DFT results

crystal; space group; case; functional; remark; result; measured
MnCo4Ni3; P-4m2; neutral Mn vacancy, 32-atom cell, from the pure elements; PBEsol; -; formation energy 2.03 eV; -
Nb6AlSiC4; P-6m2; B substituting for C (site 2 of 2), 1 in 16; PBE; -; electronic density of states near the Fermi level (within about 0.4 eV) 0.360 states/eV per atom; -
Si7C3Ge4; Imm2; Ga-for-Si substitution (site 6 of 7), 7.14% Ga-doped; PBEsol; -; electronic density of states near the Fermi level (within about 0.4 eV) 0.125 states/eV per atom; -
TaMoSe4; Cm; nanosheet, 2 ML; optB88-vdW; -; work function φ 5.66 eV; -
Sn2SiGe3; Cm; -; PBEsol; -; "unit-cell parameter a 13.83 Å; b 4.191 Å; unit-cell edge length c 5.939 Å; D_calc 5.156 g cm⁻³; mean distance to the closest neighbouring atom 2.483 Å; cell angle beta (conventional cell) 115.2 deg"; -
Cd5HgS6; P3m1; neutral S vacancy (site 1 of 6), 36-atom cell, from the pure elements; PBE+D3(BJ); doubtful: it includes the strain energy of another functional's geometry; formation energy 2.34 eV; -
TaRu2Al; P4/mmm; Zn substituting for Al, 1 in 8; r²SCAN; -; electronic density of states near the Fermi level (within about 0.4 eV) 0.167 states/eV per atom; -
ordered Si0.5Ge0.5O2; Pnc2; -; r²SCAN; doubtful; hole eff. mass (directional harmonic avg.) 1.031 m_0; -
ScInSiGeO7; P1; -; r²SCAN; doubtful: it includes the strain energy of another functional's geometry; heat of formation -2.65 eV per atom; -
InLiO; Cmmm; Mg-for-In substitution, at a (110) biaxial strain of -0.8% (ordered structure's axes), site fraction 1/8; LDA; -; electronic density of states near the Fermi level (within about 0.4 eV) 0.163 states/eV per atom; -
cadmium silicon arsenide; -; slab cut parallel to the (11-20) plane, film thickness ~8 Å, plane indexed on the ordered lattice, Bi replacing the outermost As atoms; HSEsol; -; calculated minimum direct energy gap 0.912 eV; -
TiMoRh3Co3; P4mm; neutral Mo vacancy, supercell size: 32 atoms; PBEsol; doubtful; "total spin magnetic moment of the cell 1.524 μ_B; max. atomic spin moment ms 0.233 μ_B"; -
Sn2GeSi3N8; Pm; -; PET-OMat-S+D3(BJ) (machine-learned potential); -; heat of formation -0.53 eV per atom; -
CoNi3Si8; Pm-3m; -; r²SCAN; -; electronic density of states near the Fermi level (within about 0.4 eV) 0.159 states/eV per atom; -
(100) rutile tin dioxide surface; -; 4.8 Å thick layer; r²SCAN; -; calculated bandgap energy 2.32 eV; bulk SnO2 (P42/mnm): band gap = 3.47 eV (298 K)
cubic perovskite yttrium orthoaluminate; -; -; PBE; -; calculated bandgap energy 2.91 eV; -
(11-20) CaCuP surface; P63/mmc; 8.0 Å thick layer; r²SCAN; -; surface formation energy 1.19 J/m²; -
B2 ScAl; Pm-3m; Ti substituting for Sc, 1 in 16; PBEsol; -; substitution energy 0.61 eV; -
cubic strontium titanate; -; Sn-for-Ti substitution, substituted fraction x = 1/8; RPBE; doubtful: it includes the strain energy of another functional's geometry; substitution energy 4.94 eV; -
(100) Ca3Au surface; Pnma; 7.8 Å thick layer; LDA; -; calculated bandgap energy 0.00 eV; -
(11-20) CoNiSi4 surface; R-3m; 3.8 Å thick layer; PBE; -; "mean distance to the closest neighbouring atom 2.299 Å; film thickness (nucleus to nucleus) 2.104 Å; minimum interatomic distance 2.285 Å"; -
GeSi3O8; P2/m; N substituting for O (site 4 of 4), 6.25% N; PBE; -; "unit-cell parameter a 4.303 Å; b 2.758 Å; unit-cell edge length c 8.621 Å; ⟨dNN⟩ (dopant site, 3-fold coordination) 1.828 Å; volume change per atom 0.847 %"; -
ZrWAlC; P-6m2; -; PBEsol; -; "unit-cell parameter a 3.131 Å; unit-cell edge length c 13.90 Å"; -
ordered Si0.5Ge0.5; P1; neutral Si vacancy (site 3 of 6), supercell size: 24 atoms; GFN1-xTB (tight binding); doubtful: the cell, or its vacuum, may be too small for this result; calculated occupied-unoccupied gap 0.023 eV; -
TiTa3Al2C2; P3m1; Ge-for-C substitution (next to 6 Ta), substituted fraction x = 1/8; PBEsol; -; electronic density of states near the Fermi level (within about 0.4 eV) 0.375 states/eV per atom; -
BiFeO2S; P4mm; neutral F at an interstitial site, supercell size: 30 atoms; PBE; -; maximum host-atom displacement 1.224 Å; -
ordered Ta0.25Nb0.75Se2; P3m1; neutral native Se interstitial, pure-element reservoirs, 36-atom supercell; PBE+D3(BJ); -; formation energy 1.46 eV; -
Li2HCl; R-3m; -; PBE; doubtful: it includes the strain energy of another functional's geometry; heat of formation -1.05 eV per atom; -
yttrium tantalate; P21; -; PBEsol; -; "unit-cell parameter a 5.133 Å; b 5.178 Å; unit-cell edge length c 5.333 Å"; -
ordered Si0.25Ge0.75; Imm2; -; PBEsol; -; "unit-cell parameter a 3.960 Å; b 13.06 Å; unit-cell edge length c 6.848 Å; D_calc 4.612 g cm⁻³; mean distance to the closest neighbouring atom 2.406 Å; shortest distance between non-H atoms 2.398 Å"; -
(010) MgCoF4 surface; Cmmm; 13.2 Å thick layer; PBEsol; -; surface formation energy 0.60 J/m²; -
RuCuAl4; P4/mmm; -; PBEsol; -; mean atomic volume 16.2 Å³ per atom; -